DFT results

NbC [F-43m], (110) surface, 8.5 Å film / MACE-MPA-0 (machine-learned potential) / surface formation energy 1.79 J/m2 [experiment: NbC (Fm-3m): mean surface energy = 2.35 J/m²]
YMgBiSb [P4/nmm], neutral missing antimony atom, 32-atom cell / DFT (PBE) / DOS near EF (about ±0.4 eV) 0.508 states/eV per atom